Simulation summary

1. substitutional nitrogen impurity (N_O) in low-density (4.75 g cm⁻³) amorphous InGaZnO4, O site originally coordinated by three Zn at 1.95, 2.00 and 2.05 Å and one In at 2.06 Å: HSE06 (relaxed in HSE06) (remark: a learned potential made the glass; not checked against measurements, and a related check on crystals missed; one site in one model) reaction energy ΔE for V_O (charge 0) + ½N2 → filled site (charge -1) with E_F at the conduction band minimum (negative if favourable) 0.79 eV, reaction energy ΔE for V_O (charge +2) + ½N2 → filled site (charge -1) with E_F at the conduction band minimum (negative if favourable) 0.37 eV